Lu3Sb5O12 in I-43m by r2SCAN => theoretical E_gap 3.57 eV
TaTi2C3 in C2/m by r2SCAN => ρ 8.25 g/cm³, signed distance to the hull of all other phases (positive above) 14 meV atom⁻¹, cohesive energy per atom 7.63 eV/atom, D(EF) 0.26 per eV per atom
WCuCsTe4(100) surface in I-4 by r²SCAN+rVV10 => surface energy 0.22 J/m2
PtLu6Cl10 in P-1 by r²SCAN+rVV10 => magnetization M 0.00 μ_B/atom